Calculated properties

monoclinic Ca3Ac2Sn4 intermetallic in P21/c, #14 by HSE06 => calculated band gap 0.25 eV
rhombohedral Cu3Mg2O6Sb in R-3c, #167 by r²SCAN => theoretical density 5.34 g cm⁻³, decomposition energy ΔEd (compound minus competing phases) -23 meV atom⁻¹, cohesive energy 4.59 eV atom⁻¹